Computed values

| compound | space group | experimental value | functional | formation energy [eV/atom] |
|---|---|---|---|---|
| trigonal DyMg2Ir3 | P-3m1 | - | DFT-PBEsol | -0.39 |
| triclinic ordered ScSbSe0.25S2.75 | P1 | - | r²SCANh | -1.21 |
| hexagonal Zr2NbC3 | P6_3/mmc | - | DFT-r2SCAN | -0.86 |
| LiScIrSb | F-43m | - | DFT-r2SCAN | -0.88 |
| tetragonal K3Te4O12 | P4/mmm | - | DFT-r2SCAN | -1.22 |
| tetragonal Y11Fe12C18 | I4/mmm | - | DFT-r2SCAN | -0.17 |
| tetragonal CuBe2GaSe4 | I-4 | - | r²SCAN+rVV10 | -0.73 |
| NaPdAl4As2 | R-3m | - | DFT-PBEsol | -0.53 |
| tetragonal MgBeSi2As4 | I-42m | - | DFT-r2SCAN | -0.28 |
| monoclinic YTiO3 | Cc | - | r²SCAN+U | -3.55 |
| orthorhombic VO2 | Pbcn | V2O4 (α, P21/c): formation enthalpy -341.1 kcal/mol (298 K) | DFT-r2SCAN | -2.63 |
| rhombohedral La7Mo7O30 | R-3 | - | r²SCAN+U | -2.84 |
| LiCa3Al6O12 | P63mc | - | DFT-r2SCAN | -3.09 |
| monoclinic Li8ZrW6N12 | C2/m | - | DFT-r2SCAN | -0.95 |
| Ni3Pt | P63/mmc | - | DFT-r2SCAN | -0.06 |
| HgGa2Se2 | P-6m2 | - | r²SCAN+rVV10 | -0.50 |